Calculated properties

At the DFT-r2SCAN level, the complex formed by a Zr-for-Al substitution and a B-for-Al substitution (ZrAl–BAl) in w-AlN (in its lowest form at each charge) (remark: not checked against measurements) shows a lowest eigenvalue of the elastic dipole tensor in charge state 0 (positive for lattice expansion) of -6.1 eV, a median of the three elastic dipole tensor eigenvalues for the defect with charge 0 (positive when the crystal tends to expand) of 0.0 eV and a largest principal value of the elastic dipole tensor in charge state 0 (positive for lattice expansion) of 4.3 eV.
According to DD-r2SCAN, the complex formed by an Y-for-Al substitution and a Cl-for-O substitution (YAl–ClO) in alpha-Al₂O₃ (R-3c) (in its lowest form at each charge) (remark: not checked against measurements) has a lowest eigenvalue of the elastic dipole tensor in charge state +1, with the Fermi level at the VBM (positive for lattice expansion) of 28.7 eV, a middle eigenvalue of the elastic dipole tensor, charge state +1, EF at the valence band maximum (positive for lattice expansion) of 42.4 eV and a largest elastic dipole eigenvalue at charge +1, Fermi energy at the valence-band maximum (positive if the lattice expands) of 47.4 eV.